At the BLYP level, a neutral Sb vacancy (site 1 of 3) in In5As2Sb3 [Cm] (30-atom cell) (remark: doubtful) shows a net spin magnetic moment per cell of 0.004 μB and a largest local magnetic moment (spin contribution) of 0.001 μB. According to DFT (LDA), Y2Sc4AlGaN8 [Cmmm] (remark: doubtful: it includes the strain energy of another functional's geometry) has an E_mix (ref. YSc2AlN4 and YSc2GaN4, both I4/mmm) of -3.232 meV/atom.